Simulation summary

Q: What does DFT-PBEsol give for randomly placed Cu atoms on Co sites in CoSi2 (Fm-3m) (12.1 per 100 lattice sites, or 36% of the Co sites)?
A: The root-mean-square displacement of the atoms from their lattice sites is 0.06 Å and the largest principal strain against the perfect crystal at equal volume (in any cell, uncertain by up to 2 points) is 0.4 %.

Task: estimate the DFT-PBEsol result for fluorine atoms randomly occupying nitrogen lattice sites in ditantalum nitride (Ta$_2$N) (P$\bar{3}$m1) (3.0 defects per 100 lattice sites, i.e. 9% of the N sublattice) (remark: many defects may have changed form on relaxing).
Answer: root-mean-square displacement of the atoms from their lattice sites 0.18 Å and largest principal strain against the perfect crystal at equal volume (in any cell, uncertain by up to 2 points) 1.0 %

Task: estimate the DFT-PBEsol result for indium atoms randomly occupying silicon lattice sites in titanium disilicide (TiSi$_2$) (Fddd) (2.9 defects per 100 lattice sites, i.e. 4% of the Si sublattice).
Answer: root-mean-square displacement of the atoms from their lattice sites 0.06 Å and largest principal strain against the perfect crystal at equal volume (in any cell, uncertain by up to 2 points) 0.1 %

Q: What does DFT-PBEsol give for randomly placed Ar atoms on Cu sites in Cu (Fm-3m) (5.8 per 100 lattice sites) (remark: the lattice partly rebuilt itself on relaxing; a cell changed shape, which a film might not allow)?
A: The root-mean-square displacement of the atoms from their lattice sites is 1.14 Å and the largest principal strain against the perfect crystal at equal volume (in any cell, uncertain by up to 2 points) is 12.1 %.